Calculated properties

AgAuSc (P4/mmm); HSE06; D(E) averaged from about 0.2 eV below to about 0.2 eV above EF 0.275 states/eV per atom
MgNi3 (P63/mmc), (0001) surface, 8.2 Å film; r2SCAN; D(E) averaged from about 0.2 eV below to about 0.2 eV above EF 0.806 states/eV per atom; near-EF spin polarization -63.70 %; largest single-site spin moment (m_max) 0.606 μB; μ_orb of the most magnetic element 0.040 μB
Sc2InS, (11-20) film, about 9 Å thick (on the ordered crystal's own axes), with O for the outermost S; r2SCAN; D(E) averaged from about 0.2 eV below to about 0.2 eV above EF 0.635 states/eV per atom
HfPt7 (I4/mmm), (100) surface, 7.9 Å film; r2SCAN+SOC; D(E) averaged from about 0.2 eV below to about 0.2 eV above EF 0.914 states/eV per atom
ZnCoY₂ (Fm3̄m); r2SCAN; D(E) averaged from about 0.2 eV below to about 0.2 eV above EF 0.673 states/eV per atom; mean magnitude of the group velocity on the Fermi surface 4.554 10⁵ m/s
MgCaBa₆, thin (100)-oriented layer, thickness ≈ 10 Å, indexed as {110} in the underlying tetragonal cell, Eu substituted for the outermost Ca; r2SCAN (remark: doubtful: the cell isn't fully relaxed); D(E) averaged from about 0.2 eV below to about 0.2 eV above EF 0.995 states/eV per atom; near-EF spin polarization 3.68 %; largest single-site spin moment (m_max) 7.474 μB
Pd2ZnIn2, (100) film, about 10 Å thick (on the ordered crystal's own axes), with Mg for the outermost In; HISS+SOC; D(E) averaged from about 0.2 eV below to about 0.2 eV above EF 0.249 states/eV per atom
Zr4CSb2As, (11-20) film, about 7 Å thick, with Bi for the outermost Sb; PBEsol; D(E) averaged from about 0.2 eV below to about 0.2 eV above EF 0.641 states/eV per atom
(001)-oriented Ag₄Au₄Pt surface (I4/mmm), 6.2 Å thin film; r2SCAN (remark: doubtful: the k-mesh, or the interpolation on it, may be too coarse); D(E) averaged from about 0.2 eV below to about 0.2 eV above EF 0.314 states/eV per atom
Ti3TaNb2Ru6 (P-3m1), (10-10) surface, 3.8 Å film; r2SCAN (remark: doubtful); D(E) averaged from about 0.2 eV below to about 0.2 eV above EF 0.871 states/eV per atom
(110)-oriented ZrHf₂Mg surface (P4mm), 10.9 Å thin film; SCAN+rVV10; D(E) averaged from about 0.2 eV below to about 0.2 eV above EF 1.127 states/eV per atom
Nb₄GeC₂Sb (P6̄m2); BEEF-vdW; D(E) averaged from about 0.2 eV below to about 0.2 eV above EF 0.537 states/eV per atom
NiTiSi₂, thin (100)-oriented layer, ~11 Å thick, indexed on the ordered crystal's axes; PBEsol; D(E) averaged from about 0.2 eV below to about 0.2 eV above EF 0.761 states/eV per atom
Mo3VSe7Te (Cm), sheet, 2 layers; HSE06+D3(BJ); D(E) averaged from about 0.2 eV below to about 0.2 eV above EF 0.351 states/eV per atom
CaCuSn (P4/nmm), (100) surface, 8.9 Å film; r2SCAN+D3(BJ)-ATM; D(E) averaged from about 0.2 eV below to about 0.2 eV above EF 0.632 states/eV per atom
(100)-oriented Zn₄Rh₂Y surface (P4₂/mnm), 7.4 Å thin film; HSE06 (remark: doubtful); D(E) averaged from about 0.2 eV below to about 0.2 eV above EF 0.302 states/eV per atom